First-principles data

Crystal; Symmetry; System; Theory; Remark; Result
InGaZnO4; P2/m, monoclinic; silicon–nitrogen defect pair (Si_Ga–N_O), Ga and Zn ordered in rows, charge +2, on the O site with 2 Ga at 1.90 Å and 2 Zn at 1.99 to 2.34 Å, atom: O with 1 N at 1.59 Å, 1 Si at 1.82 Å and 1 In at 2.24 Å, 1.6 Å from the defect; HSE06 ΔSCF on r2SCAN geometries; such values missed their lab check; "core-level O 1s binding-energy shift (relative to the same site in the perfect crystal) 2.09 eV; core-level O 1s binding-energy shift (relative to the mean over O's sites in the perfect crystal) 1.99 eV"
amorphous multicomponent oxide with In, Ga and Zn cations in a mole ratio of 4:1:1; -; "O atom (neighbours Ga at 1.86 Å (which has 4 O), In at 2.06 Å (6 O), In at 2.17 Å (6 O); 3.73 Å from the defect) at an O vacancy holding one H (charge -1; as H on metal; the missing O was bonded to 3 In and 1 Ga; nearest metals In at 1.6 Å, In at 1.7 Å, In at 2.5 Å, In at 3.3 Å and In at 3.4 Å)"; r2SCAN ΔSCF; "not checked against measurements; a learned potential made the glass; it may ionize in a larger cell; metals trap two of the electrons, and in HSE06 such forms are almost never as stable as charge +1; without the cell's charged background, about 0.2 eV higher per unit of positive charge"; core-level O 1s binding-energy shift (relative to its element's mean in the defect-free film) -0.40 eV
non-crystalline ZrO2 layer over a non-crystalline Al2O3 underlayer; -; "O atom (bonded to 2 Al at 1.81 to 1.88 Å and 1 Zr at 2.22 Å; 4.4 Å from the defect's centre; 1.5 Å into the amorphous Al2O3 from the interface) at an O vacancy (charge +2; 0.6 Å into the amorphous ZrO2 from the interface) in a stack"; HSE06 ΔSCF; "atoms' shifts narrowly missed their lab check; one small model of the interface; includes a wider rearrangement of the stack; includes this model's interface dipole"; core-level O 1s binding-energy shift (relative to the mean line inside the amorphous ZrO2 without the defect) 1.71 eV
α-cristobalite SiO2(101) slab with single (Q3) silanols at a coverage of 4.9 nm⁻²; -; "O atom (in CH3O3S; bonded to S; accepting 2 H bonds from O) of the adsorbed product of the step OH* + MeSO3H → O3SMe* + H2O, 0.61 nm⁻² coverage"; HSE06 ΔSCF on r2SCAN+rVV10 geometries; "not checked against measurements; the product may have lower forms"; core-level O 1s binding-energy shift (relative to O bonded to S in gaseous MeSO3H) -0.02 eV
non-crystalline Al2O3 layer over a non-crystalline In3GaZn2O8 underlayer; -; "O atom (bonded to 1 Al at 1.74 Å and 2 In at 2.00 to 2.14 Å; 2.2 Å into the amorphous In3GaZn2O8 from the interface) in a stack"; HSE06 ΔSCF; "atoms' shifts narrowly missed their lab check; one small model of the interface"; core-level O 1s binding-energy shift (relative to the mean line inside the amorphous In3GaZn2O8) -0.29 eV
cuprite Cu2O; -; oxygen divacancy (V_O–V_O), charge 0, atom: O with 4 Cu at 1.86 to 1.96 Å, 3.4 Å from the defect; r2SCAN ΔSCF; such values missed their lab check; "core-level O 1s binding-energy shift (relative to the perfect crystal) -0.37 eV; initial-state part of the O 1s shift (relative to the perfect crystal) -0.20 eV; final-state (screening) part of the O 1s shift (relative to the perfect crystal) -0.17 eV"
HfO2/SiO2/Si(001); -; "O atom (bonded to 2 Si at 1.64 to 1.68 Å and 1 Hf at 2.54 Å; 0.9 Å into the amorphous SiO2 from the SiO2/HfO2 interface nearest the channel's lower face) in a stack"; PBEsol ΔSCF on HSE06 geometries; "atoms' shifts narrowly missed their lab check; one small model of the interface"; "core-level O 1s binding-energy shift (relative to the mean line inside the amorphous SiO2 on the channel's upper face) 0.66 eV; initial-state part of the O 1s shift (relative to the mean line inside the amorphous SiO2 on the channel's upper face) 0.91 eV; final-state (screening) part of the O 1s shift (relative to the mean line inside the amorphous SiO2 on the channel's upper face) -0.25 eV"
pristine Ir(111); -; "O atom (bonded to O, and to Ir of the surface; one of 2 alike) of intact adsorbed O2, 0.98 nm⁻² coverage"; PBEsol ΔSCF on r2SCAN+rVV10 geometries; not checked against measurements; core-level O 1s binding-energy shift (relative to O bonded to 2 H in gaseous H2O, after adding the adsorbate-free surface's work function) -3.23 eV
monoclinic Ga2O3; -; scandium substitutional on gallium (Sc_Ga), charge 0, on the Ga site with 6 O at 1.94 to 2.07 Å, atom: O with 3 Ga at 1.86 to 2.07 Å and 1 Sc at 2.13 Å, 2.1 Å from the defect; PBEsol ΔSCF on r2SCAN geometries; such values missed their lab check; "core-level O 1s binding-energy shift (relative to the same site in the perfect crystal) -0.19 eV; core-level O 1s binding-energy shift (relative to the mean over O's sites in the perfect crystal) -0.08 eV"
monoclinic HfO2(001) between TiN(111) electrodes; -; "O atom (bonded to 3 Hf at 2.03 to 2.57 Å and 1 Ti at 2.16 Å; 2.4 Å into the monoclinic HfO2(001) from the electrode's outer plane) in a stack"; LAK ΔSCF on r2SCAN geometries; "atoms' shifts narrowly missed their lab check; one small model of the interface; the shift's zero is unsure by a few tenths of an eV"; core-level O 1s binding-energy shift (relative to the mean line 3 to 5.5 Å from the metal in the monoclinic HfO2(001)) -0.74 eV
bare h-La2O3(0001); -; "O atom (in ClMoO2; bonded to Mo, and to La of the surface; one of 2 alike) of the adsorbed product of the step MoO2Cl2 → MoO2Cl* + Cl*, 0.83 nm⁻² coverage"; HSE06 ΔSCF on r2SCAN+rVV10 geometries; "its lab check passed, but had no case like this; the substrate's O line converged slowly; the product may have lower forms; a little less sure, as it converged slowly"; core-level O 1s binding-energy shift (relative to the substrate's own line) 1.25 eV
monoclinic HfO2(001) on amorphous SiO2; -; "O atom (bonded to 2 Si at 1.61 to 1.62 Å with an angle of 130°; 6.7 Å into the amorphous SiO2 from the interface) in a stack"; HSE06 ΔSCF; "atoms' shifts narrowly missed their lab check; one small model of the interface; includes this model's interface dipole"; core-level O 1s binding-energy shift (relative to the mean line inside the monoclinic HfO2) 1.74 eV
rhombohedral LaAlO3; -; aluminum vacancy (V_Al), charge -3, atom: O with 1 Al at 1.81 Å and 4 La at 2.39 to 2.73 Å, 2.1 Å from the defect; r2SCAN ΔSCF; such values missed their lab check; "core-level O 1s binding-energy shift (relative to the perfect crystal) -1.20 eV; initial-state part of the O 1s shift (relative to the perfect crystal) -1.03 eV; final-state (screening) part of the O 1s shift (relative to the perfect crystal) -0.17 eV"
amorphous Ga-Zn oxide (Ga:Zn = 1:5); -; "O atom (of a hydroxyl; neighbours Zn at 2.02 Å (which has 4 O), Zn at 2.08 Å (4 O), Zn at 2.15 Å (4 O); H at 0.973 Å; 0.97 Å from the defect) at interstitial H (charge -1; as a hydroxyl; nearest metals Zn at 2.4 Å, Zn at 2.4 Å, Zn at 2.4 Å, Ga at 2.9 Å and Zn at 2.9 Å)"; LAK ΔSCF on r2SCAN geometries; "a learned potential made the glass; metals trap two of the electrons, and in HSE06 such forms are almost never as stable as charge +1; without the cell's charged background, about 0.2 eV higher per unit of positive charge"; core-level O 1s binding-energy shift (relative to its element's mean in the defect-free film) 2.09 eV
amorphous In-Ga-Zn oxide (In:Ga:Zn = 5:1:6); -; "O atom (neighbours Zn at 1.95 Å (which has 5 O), Zn at 2.04 Å (5 O), In at 2.15 Å (5 O), In at 2.27 Å (5 O); 2.74 Å from the defect) at interstitial H (charge -1; as H on metal; nearest metals In at 1.8 Å, Zn at 2.2 Å, Zn at 2.5 Å, Zn at 3.2 Å and In at 3.3 Å)"; r2SCAN ΔSCF; "not checked against measurements; a learned potential made the glass; usually not the lowest form at this charge; without the cell's charged background, about 0.2 eV higher per unit of positive charge"; core-level O 1s binding-energy shift (relative to its element's mean in the defect-free film) -0.74 eV
bare a-Al2O3; -; "O atom (in OH; bonded to H, and to Al of the surface; accepting an H bond from O) of reacted H2O (split into OH (on Al) and H (on O)), 0.90 nm⁻² coverage"; HSE06 ΔSCF on r2SCAN+rVV10 geometries; "not checked against measurements; one small patch, and a learned potential made the glass; other products may be lower"; core-level O 1s binding-energy shift (relative to O bonded to 2 H in gaseous H2O) -2.06 eV